{"formula": "HgCdSTe", "sg": "P3m1, no. 156", "xc": "HSE06", "theoretical bandgap energy [eV]": 0.39}
{"formula": "Si2GeSn", "sg": "P3m1, no. 156", "case": "P = 0.5 GPa", "xc": "OFR2", "theoretical bandgap energy [eV]": 0.00}
{"formula": "Co3AlNi2", "sg": "P3m1, no. 156", "xc": "HISS", "theoretical bandgap energy [eV]": 0.00}
{"formula": "AgCu2SbTe4", "sg": "I-42m", "case": "on the lattice of AgCu2AsTe4", "xc": "HSE06", "remark": "doubtful", "theoretical bandgap energy [eV]": 0.29}